{"compound": "Sr3Ga3SbSi2O14", "space_group": "P321", "system": "interstitial Ga", "method": "the study of a defect (r2SCAN, against HSE06's band edges)", "defect's formation energy in mid-gap, under the growth that favours it [eV]": 2.91, "interstitial's formation energy in mid-gap, from its element [eV]": 1.74}
{"compound": "diamond (C)", "system": "substitutional zinc dopant (Zn_C)", "method": "the study of a defect (r2SCAN, against HSE06's band edges)", "defect's formation energy in mid-gap, under the growth that favours it [eV]": 9.51}
{"compound": "cubic InGa7As8", "space_group": "F-43m", "system": "silver interstitial (Ag_i)", "method": "the study of a defect (r2SCAN, against HSE06's band edges)", "defect's formation energy in mid-gap, under the growth that favours it [eV]": 1.93, "interstitial's formation energy in mid-gap, from its element [eV]": 1.93}
{"compound": "ν-DyBO3", "space_group": "P-1", "system": "interstitial Li", "method": "the study of a defect (r2SCAN, against HSE06's band edges)", "defect's formation energy in mid-gap, under the growth that favours it [eV]": 0.27, "interstitial's formation energy in mid-gap, from its element [eV]": -0.68}
{"compound": "monoclinic MgCd2Te3", "space_group": "Cc", "system": "zinc interstitial (Zn_i)", "method": "the study of a defect (r2SCAN+rVV10, against HSE06's band edges)", "defect's formation energy in mid-gap, under the growth that favours it [eV]": 1.37, "interstitial's formation energy in mid-gap, from its element [eV]": 1.34}
{"compound": "4H-SiC", "system": "nitrogen dopant on a silicon site (N_Si)", "method": "the study of a defect (r2SCAN, against HSE06's band edges)", "defect's formation energy in mid-gap, under the growth that favours it [eV]": 7.17}
{"compound": "SnS2", "space_group": "Fd-3m", "system": "Lu on Sn's site", "method": "the study of a defect (r2SCAN, against HSE06's band edges)", "defect's formation energy in mid-gap, under the growth that favours it [eV]": 1.17}
{"compound": "rhombohedral MgIn2N2", "space_group": "R-3m", "system": "fluorine interstitial (F_i)", "method": "the study of a defect (r2SCAN, against HSE06's band edges)", "defect's formation energy in mid-gap, under the growth that favours it [eV]": 2.18, "interstitial's formation energy in mid-gap, from its element [eV]": -2.91}
{"compound": "monoclinic Cu2GeS3", "system": "zinc interstitial (Zn_i)", "method": "the study of a defect (r2SCAN, against HSE06's band edges)", "defect's formation energy in mid-gap, under the growth that favours it [eV]": 2.45, "interstitial's formation energy in mid-gap, from its element [eV]": 1.08}
{"compound": "polar orthorhombic ZrO2", "system": "molybdenum dopant on a zirconium site (Mo_Zr)", "method": "the study of a defect (r2SCAN, against HSE06's band edges)", "defect's formation energy in mid-gap, under the growth that favours it [eV]": 0.89}
{"compound": "Pb3ZrTi2O9", "space_group": "Pmm2", "system": "In on Ti's site", "method": "the study of a defect (r2SCAN, against HSE06's band edges)", "defect's formation energy in mid-gap, under the growth that favours it [eV]": -0.07}
{"compound": "tetragonal Sr3Ga2O6", "space_group": "I4/mmm", "system": "iron interstitial (Fe_i)", "method": "the study of a defect (r2SCAN, against HSE06's band edges)", "defect's formation energy in mid-gap, under the growth that favours it [eV]": 2.13, "interstitial's formation energy in mid-gap, from its element [eV]": 2.13}
{"compound": "T2-MgAl2C2", "space_group": "P-3m1", "system": "nitrogen dopant on a carbon site (N_C)", "method": "the study of a defect (r2SCAN, against HSE06's band edges)", "defect's formation energy in mid-gap, under the growth that favours it [eV]": 0.85}
{"compound": "rhombohedral MgHgTe2", "space_group": "R3m", "system": "arsenic dopant on a tellurium site (As_Te)", "method": "the study of a defect (r2SCAN+rVV10, against HSE06's band edges)", "defect's formation energy in mid-gap, under the growth that favours it [eV]": 0.70, "defect's formation energy in mid-gap on its cheapest site, under the growth that favours it [eV]": 0.70}
{"compound": "tetragonal MgZn3Se4", "space_group": "I-42m", "system": "lithium dopant on a magnesium site (Li_Mg)", "method": "the study of a defect (r2SCAN, against HSE06's band edges, with one trapped carrier's self-interaction removed)", "defect's formation energy in mid-gap, under the growth that favours it [eV]": 0.01}
{"compound": "tetragonal Be5Te3Se2", "space_group": "I-4m2", "system": "lithium dopant on a beryllium site (Li_Be)", "method": "the study of a defect (r2SCAN, against HSE06's band edges)", "defect's formation energy in mid-gap, under the growth that favours it [eV]": -0.23}